Computed values

DFT (r2SCAN) run on Ta on Hf's site near the interface of amorphous HfO2 on amorphous SiO2, 0.1 Å into the amorphous HfO2 from interface 2, at a site bonded to 7 O (remark: one site in one model; a metastable level in HSE06; includes a wider rearrangement of the stack; the same calculation in HSE06 missed its lab check) finished: transition level above valence band of amorphous HfO2 (0/-1) = 3.20 eV
r2SCAN+rVV10//rev-vdW-DF2 run on HCHO adsorbed on the Ru(0001) surface with 2.5 preadsorbed acetylacetonate ligands per nm², 1.59 nm² cell, acac: acetylacetonate (remark: the same calculation in rev-vdW-DF2 missed its lab check on clean surfaces; the clean surface's cell may differ in width) finished: change in adsorption energy from the clean surface (positive if weaker) = 0.10 eV
DFT-PBEsol run on β-Si3N4(0001) with 6.0 NH2 and 6.0 NH per nm², band of the scissor of NH2 bonded to Hf (mixed with the scissor of NH2 bonded to Hf and Si; 3 modes per cell) at the reacting site before the step N-H* + N-Hf(NH2)3* → (N)2Hf(NH2)2* + NH3 (earlier: HfCl4 binds at N-H and loses Cl as HCl, then NH3 replaces the grafted group's Cl with NH2, releasing HCl (three times)), 1.5 nm² cell (remark: not checked against measurements; rough, from few k-points) finished: infrared intensity (per cell, summed over both in-plane directions) = 82 km/mol
harmonic transition-state theory on RPBE//rev-vdW-DF2 run on the reaction Rh(CH2CHCH2)3* → Rh(CH2CHCH2)2(CH2CHCH)* + H* on Rh(111) precovered with 10.2 O per nm², 1.57 nm² cell (remark: any barrier to entering the layer is left out; may be too fast, as any rise to the separated fragments isn't counted) finished: log10 of the reaction probability per collision from the gas (300 °C, if the layer doesn't block it) = -15.6
HSE06-D3(BJ)//r2SCAN+rVV10 with a CCSD(T) cluster correction run on Si(110) with a monolayer of H (one on each outermost Si atom), etch step (*Si)(*SiH)2Si(CH3) + HCl(g) → (*Si)(*SiH)SiCl(CH3) + *SiH2 (HCl breaking the Si-Si chain bond), simulation cell of 1.25 nm² (remark: not checked against measurements) finished: adsorption energy before reaction (negative if bound) = -0.15 eV, reaction energy (from the separated reactants to the product) = 1.44 eV
PBEsol on rescaled r2SCAN geometries run on scandium trialuminide (space group Pm-3m, #221), free-standing 1.3 nm thick (110) film, 9 atomic planes, Al termination on each side, ordered H adsorption on the top surface at 4.2 atoms nm⁻², [1-10] transport at 300 K (remark: not checked against measurements) finished: ballistic conductance per width = 7.87 G₀/nm, ballistic conductance per cross-sectional area = 0.471 ×10¹⁵ S/m², ratio to the bulk's ballistic conductance per area = 0.817, ratio to the bulk's conductivity (at the same constant relaxation time) = 0.488, ratio to the clean film's ballistic conductance (along the same crystal direction) = 1.08
RPBE on r2SCAN geometries run on rhodium monosilicide (space group Pnma, #62), substitutional chromium on the rhodium site (CrRh) (remark: not checked against measurements) finished: solution energy (against bulk Cr and bulk Rh) = 1.52 eV
r2SCAN ΔSCF run on monoclinic hafnium(IV) oxide, interstitial tantalum (Ta_i), charge +3, atom: Hf with 7 O at 2.03 to 2.33 Å and 1 Ta at 2.52 Å, 2.5 Å from the defect (remark: such values missed their lab check, which had only other elements; the ground state's spin is unsure; the frozen core may make Hf's shifts 10 to 20% too large; less sure, as charge may have moved towards the hole) finished: core-level Hf 4f binding-energy shift (relative to the perfect crystal) = -0.82 eV, final-state (screening) part of the Hf 4f shift (relative to the perfect crystal) = -0.55 eV
r2SCAN ΔSCF run on wurtzite aluminium nitride (space group P6_3mc, #186), germanium–calcium complex (GeAl–CaAl), charge 0, atom: Ge with 4 N at 1.81 to 1.89 Å, part of the defect (remark: such values missed their lab check) finished: core-level Ge 2p binding-energy shift (relative to Ge on Al's site at charge +1) = -0.63 eV, initial-state part of the Ge 2p shift (relative to Ge on Al's site at charge +1) = -0.63 eV, final-state (screening) part of the Ge 2p shift (relative to Ge on Al's site at charge +1) = 0.00 eV
r2SCAN-D4//ωB97X-D3(BJ) run on gas-phase protolysis Ti(N(CH3)2)3Cp + HCl → Ti(N(CH3)2)3Cl + CpH (remark: the same calculation in ωB97M-V missed its lab check on transition metals' reaction enthalpies) finished: reaction enthalpy at 298 K = -59.6 kJ/mol
r2SCAN with HSE06 band edges run on GaAl3P4 (space group P-43m), C on Ga's site, an ordered alloy (remark: a charge may not be stable; this method missed its lab check on levels) finished: zero phonon line (hole capture at charge 0) = 1.62 eV, relaxation energy (hole capture at charge 0) = 0.14 eV, mean phonon energy (hole capture at charge 0) = 46 meV, lower bound on the Huang Rhys factor (hole capture at charge 0) = 3.1, classical barrier to nonradiative capture (hole capture at charge 0) = 3.86 eV, emission width at 300 K (hole capture at charge 0) = 0.23 eV
harmonic transition-state theory on r2SCAN+rVV10//rev-vdW-DF2 run on reaction Ru(dmbd)(CO)* → Ru(CO)* + dmbd* on Al/Ru-terminated RuAl(110), dmbd: 2,3-dimethylbutadiene (remark: the same calculation in rev-vdW-DF2 missed its lab check on barriers; close to its periodic image, so may depend on the cell's size; the slab's lower magnetic state isn't used) finished: log10 of the forward rate constant in s⁻¹ (200 °C) = 0.6, log10 of the forward rate constant in s⁻¹ (300 °C) = 2.7, log10 of the forward rate constant in s⁻¹ (400 °C) = 4.2, log10 of the backward rate constant in s⁻¹ (300 °C, per site at unit coverages) = 8.8
DFT (r2SCAN) run on interstitially incorporated V in amorphous Ta36Si14N50, optimized from starting points in the largest free-volume pockets, avg. over sites (remark: this method missed its lab check; a learned potential made the glass; the glass settled further at some sites; other atoms move most in some hops; an estimate, as the glass settled further at some sites; single hops understate the barrier to diffusion) finished: solution energy at the easiest hop's saddle (against bulk V) = 0.75 eV
PBEsol (partly with r2SCAN force constants) + T-matrix and Boltzmann transport run on α-gallium sesquioxide (space group R-3c, #167), substitutional tungsten on the gallium site (WGa), defects of charge +3 at 1 × 10²⁰ cm⁻³, no scattering by free electrons or holes (remark: the same calculation in r2SCAN missed its lab check on dopants that give free carriers; the defect's scattering is probably a little low) finished: mean phonon-defect scattering rate from the force-constant change alone (1.5 THz) = 5.0 ns⁻¹, mean phonon-defect scattering rate from the force-constant change alone (2 THz) = 21 ns⁻¹, mean phonon-defect scattering rate from the force-constant change alone (3 THz) = 170 ns⁻¹, mean phonon-defect scattering rate from the force-constant change alone (4 THz) = 120 ns⁻¹, mean phonon-defect scattering rate from the force-constant change alone (6 THz) = 130 ns⁻¹, mean phonon-defect scattering rate from the force-constant change alone (8 THz) = 140 ns⁻¹
LAK on r2SCAN geometries run on amorphous gallium zinc oxide with an atomic Ga:Zn ratio of 2:1, O atom (bonded to 1 Ga and 2 Zn; 2.53 Å from the defect) at an O vacancy (charge 0; the missing O was bonded to 2 Ga and 1 Zn; nearest metals Ga at 1.4 Å, Ga at 1.7 Å, Zn at 2.3 Å, Ga at 3.1 Å and Ga at 3.1 Å) (remark: such values missed their lab check; a learned potential made the glass) finished: quadrupole coupling C_Q of ¹⁷O = 3.65 MHz
LAK ΔSCF on r2SCAN geometries run on amorphous Ga-Zn oxide (Ga:Zn = 1:5), O atom (of a hydroxyl; neighbours Zn at 1.94 Å (which has 4 O), Zn at 2.02 Å (4 O), Zn at 2.12 Å (4 O); H at 0.975 Å; 0.97 Å from the defect) at an O vacancy holding two H (charge +2; as one H on metal and a hydroxyl; the missing O was bonded to 1 Ga and 3 Zn; nearest metals Ga at 1.7 Å, Zn at 2.1 Å, Zn at 2.1 Å, Zn at 2.3 Å and Zn at 3.4 Å) (remark: a learned potential made the glass; without the cell's charged background, about 0.2 eV higher per unit of positive charge) finished: core-level O 1s binding-energy shift (relative to its element's mean in the defect-free film) = 1.94 eV
HSE06 on r2SCAN+rVV10 geometries run on polar orthorhombic (Pca2_1) Hf0.5Zr0.5O2, Al on 3.12% of cation sites, Gd on 3.12% of cation sites, compensating O vacancies on 1.56% of O sites, mechanically free, single SQS configuration Hf15Zr15AlGdO63, uniform polarization flip, spacer layers turn polar and polar layers turn into spacers (remark: not checked against measurements; the band's highest image may be no saddle; may be too low, as this method's own top may lie elsewhere; another path to the same state is lower) finished: switching barrier = 33.6 meV per formula unit
DFT (r2SCAN) run on wurtzite GaN with Ca on 8.33% of the cation sites and Ti on 8.33% of the cation sites, (0001) film at 0% biaxial strain, one quasi-random Ga40Ca4Ti4N48 cell (remark: the same calculation in HSE06 missed its lab check) finished: theoretical band gap (counting any defect levels) = 2.04 eV
DFT (r2SCAN) run on tantalum(III) nitride (space group P-62m, #189), ε phase, shear on (01-10) toward [0001] with the other five stress components relaxed (remark: past the first instability in r2SCAN) finished: strain normal to the plane (at 21% shear strain) = 3.1 %, strain normal to the plane (at 24.5% shear strain) = 4.2 %, strain normal to the plane (at 28% shear strain) = 5.3 %, strain normal to the plane (at 31.5% shear strain) = 6.5 %
RPBE run on Ge dangling bond back-bonded to three Ge atoms near the HfO2/Ge(001) interface, 0.7 Å into the Ge from interface 2, the lower (001) face of Ge against HfO2, total charge 0, reaction: among the atoms of Ge• + HCl, a step that breaks Ge-Ge, Hf-O and O-H and forms Ge-H and Hf-Cl (remark: one path at one site in one model; a more direct path may be much lower; the end is hardly a minimum; the climb out of an intermediate well exceeds this barrier; more than one step, with one saddle converged; the products have a lower arrangement; not checked against measurements) finished: reverse barrier = 0.00 eV
HSE06 on r2SCAN geometries run on amorphous In-Ga-Zn-O (In:Ga:Zn = 2:3:1), O atom (bonded to 4 In; 2.95 Å from the defect) at an O vacancy holding two H (charge +2; as one H on metal and a hydroxyl; the missing O was bonded to 1 In and 2 Ga; nearest metals Ga at 1.9 Å, In at 1.9 Å, Ga at 3.1 Å, Ga at 3.2 Å and Ga at 3.6 Å) (remark: such values missed their lab check; a learned potential made the glass; includes a lasting rearrangement of the glass) finished: quadrupole coupling C_Q of ¹⁷O = 1.84 MHz
r2SCAN+rVV10 run on α-cristobalite SiO2(101) with a single-silanol density of 4.9 nm⁻², band of the O-H stretch of OH bonded to Si (one mode per cell) at the reacting site before the step O-SiMe3* + HfCl4 → O-HfCl3* + SiMe3Cl (earlier: SiMe3(NMe2) binds at O-H and loses NMe2 as HNMe2), in-plane cell area of 1.6 nm² finished: mean length of the stretching bonds = 0.963 Å, Cartesian force constant between the bond's two atoms (along the bond) = 48.9 eV/Å²
r2SCAN + one-dimensional multiphonon theory with HSE06 coupling run on A-lanthanum sesquioxide, substitutional carbon on the lanthanum site (CLa), total spin moment of 1 μB in the 0 charge state and 0 μB in the -1 charge state, with a metastable structure in the 0 charge state (remark: it has rearranged away from the named sites; one charge is never the lowest (negative U); one vibration describes it poorly; the host also self-traps holes; from an extrapolated curve; other routes probably dominate; such values missed their lab check badly, and real capture can be far faster) finished: direct multiphonon capture cross-section at 300 K (hole capture at charge -1) = 7e-16 cm²
ωB97M-V without VV10//ωB97X-D3(BJ) run on gaseous LaEt2(OH), name: diethyl(hydroxo)lanthanum (remark: not checked against measurements) finished: mean static electronic polarizability = 15.8 Å³
HSE06//r2SCAN+rVV10 run on InP(110) slab, initially bare, with F surface coverage of 2.7 atoms per square nanometre, removal of one surface atom as InF3(g), surface area of 1.47 nm² per cell (remark: not checked against measurements; a rebuilt layer, which a real surface needn't reach; an upper bound) finished: removal energy (at the easiest site found, with any ligands taken from the surface) = 5.42 eV
DFT (r2SCAN) run on interstitial O near the a-Al2O3/a-SiO2 interface, at a depth of 2.0 Å in amorphous Al2O3 from interface 1, bonded to 1 Al + 1 O for q = +1 and to 3 Al for q = -2 (remark: one site in one model; includes a wider rearrangement of the stack; not converged with the cell's size; its depth differs with its charge; the same calculation in HSE06 missed its lab check) finished: effective correlation energy U (charge 0) = 0.73 eV, effective correlation energy U (charge -1) = 0.28 eV
PBE0-D3(BJ)/SMD//B3LYP-D4 run on scission of the Si–O bond in the borosilicate glass model cluster Si(OH)3-OB(OH)2 by aqueous H2F3⁻, 3 extra explicit H2O, [etchant] = 1 M, associative pathway (remark: this method missed its lab check) finished: Gibbs energy of the reactant complex relative to the separated reactants (25 °C) = 0.5 kJ/mol, Gibbs energy of the first transition state relative to the separated reactants (Si-F forms, 25 °C) = 39.6 kJ/mol, Gibbs energy of the intermediate relative to the separated reactants (adduct, 25 °C) = 22.5 kJ/mol, Gibbs energy of the second transition state relative to the separated reactants (Si-O breaks and 2 H transfers, 25 °C) = 34.0 kJ/mol, Gibbs energy of the product complex relative to the separated reactants (25 °C) = -14.0 kJ/mol
r2SCAN molecular dynamics run on Si0.5Ge0.5(100)-(2×1), with one Cl on each dimer atom, one impact of a neutral 50 eV Ar atom, incident at 75° from the normal, on a line that passes 1.85 Å from Cl 1.9 Å above the top and 1.08 Å from Cl 2.0 Å above the top, slab at 0 K, depths below the host's highest atom, negative above it (remark: one trajectory, not a mean) finished: distance from the projectile to its nearest atom (at 0.8 fs) = 3.72 Å, distance from the projectile to its nearest atom (at 5 fs) = 3.42 Å, distance from the projectile to its nearest atom (at 9.2 fs) = 3.23 Å, distance from the projectile to its nearest atom (at 13.4 fs) = 3.16 Å, distance from the projectile to its nearest atom (at 17.6 fs) = 3.23 Å, distance from the projectile to its nearest atom (at 21.7 fs) = 3.43 Å
r2SCAN ΔSCF on HSE06 geometries run on Hf0.5Zr0.5O2/SiO2 on Si(001), O atom (bonded to 3 Si at 1.77 to 1.82 Å; 4.4 Å from the defect's centre; at the Si/SiO2 interface at the channel's lower face) at an O vacancy (charge +2; 2.3 Å into the amorphous SiO2 from the SiO2/Hf0.5Zr0.5O2 interface nearest the channel's lower face) in a stack (remark: atoms' shifts narrowly missed their lab check; one small model of the interface; includes a wider rearrangement of the stack; atoms move off their sites) finished: core-level O 1s binding-energy shift (relative to the mean line inside the amorphous SiO2 on the channel's upper face without the defect) = 0.93 eV
r2SCAN on r2SCAN+rVV10 geometries run on bare TiN(100) surface, reacted Br2 (split into 2 × Br (on Ti)), areal coverage of 0.86 per square nanometer (remark: other products may be lower) finished: work function with the adsorbate = 4.56 eV
ωB97X-D3(BJ) run on transition state of the gas-phase protolysis Sc(MeCp)3 + CH3OH → Sc(CH3O)(MeCp)2 + MeCpH, singlet path; MeCpH: 1-methylcyclopentadiene finished: magnitude of the imaginary frequency = 1216 cm-1, total Hirshfeld charge on the first reactant's atoms = 0.06 e
ωB97M-V/SMD//B3LYP-D4 with no outer waters run on Rh(CH3N5)(OH)(H2O)4²⁺ (aq), octahedral, singlet, ligand bound by 1 ring N, protonated at ring N; ligand, in any protonation state: 5-aminotetrazolate finished: Wiberg bond order from Rh to the ligand's ring N = 0.48, Wiberg bond order from Rh to hydroxide = 0.57, lowest Wiberg bond order from Rh to water = 0.26, highest Wiberg bond order from Rh to water = 0.35